Q: What does LDA give for GaAlW2Se8 (#8)?
A: The formation energy referenced to the C2/m phases of WAlSe4 and WGaSe4 is 0.965 meV per atom.